Task: estimate the PBEsol result for Sr6CTeCl6 (space group P4/mmm).
Answer: energy of formation -1.7 eV/atom

Q: What does r²SCAN give for Al3As2N (space group Imm2)?
A: The density is 3.814 g/cm³, the mean distance to the nearest neighbour is 2.097 Å, the lattice constant a is 3.692 Å, the lattice constant b is 11.22 Å, the lattice constant c is 5.146 Å and the mean distance from the Al site to its first shell of neighbours is 1.988 Å.

Task: estimate the rVV10 result for α-F2Kr (remark: without LO-TO splitting).
Answer: top optical phonon 471 cm-1

Task: estimate the r²SCAN result for AgSbH6 (space group I4/mmm).
Answer: volume 13 Å³/atom

Task: estimate the PBEsol result for BaFGeSc (space group P4/nmm).
Answer: volume 25 Å³/atom

Task: estimate the r2SCAN+SOC result for CaLaSe2 (space group P4/mmm) (+1.5% biaxial strain parallel to (001)).
Answer: density of states within about 0.2 eV of the Fermi level 0.365 states/eV per atom, mean Fermi velocity 6.735 10⁵ m/s, energy relative to the unstrained cell 6.027 meV/atom and mean in-plane stress, positive in tension 2.241 GPa

Q: What does N12 give for Ag5Pd3 (space group P2/m) (on the lattice of Ag5Cu3)?
A: The density of states within about 0.2 eV of the Fermi level is 0.353 states/eV per atom.

Q: What does PBEsol+SOC give for Co2In2Pd3 (space group C2/m)?
A: The net moment is 0.4 μB/atom.

Q: What does r²SCAN give for AlCr4 (space group I4/m) (remark: doubtful: the reference from which the result counts may be unsound)?
A: The energy of formation is 0.1 eV/atom.

Task: estimate the HISS result for Bi3Mn4 (space group C2/m).
Answer: density of states within about 0.4 eV of the Fermi level 0.255 states/eV per atom, spin polarisation near the Fermi level 18.07 % and largest spin moment on one atom 4.391 μB

Task: estimate the SCAN+rVV10 result for Al4As4GaSb (space group Imm2) (remark: doubtful: it includes the strain energy of another functional's geometry).
Answer: energy of formation -0.5 eV/atom

Task: estimate the MACE-MPA-0 (machine-learned potential) result for CoGe2Zr2 (space group C2/m).
Answer: lowest optical phonon at the zone centre (negative if imaginary) 72.77 cm⁻¹

Q: What does PBE0 give for InN3SnZn (space group Cc)?
A: The theoretical smallest direct gap is 1.760 eV.

Task: estimate the r2SCAN+rVV10 result for C11b AlCr2 (space group I4/mmm) (uniaxially strained by +1.5% along [001]).
Answer: volume 12 Å³/atom

Q: What does PBEsol give for perovskite CdO3Ti (space group Pnma)?
A: The energy of formation is -2.3 eV/atom.
Experiment gives CdO3Ti (phase not stated) a formation enthalpy of -1231.8 kJ/mol (298 K).

Task: estimate the PBEsol result for BaAg2AlTe4 (space group I-42m) (remark: without LO-TO splitting).
Answer: top optical phonon 302 cm-1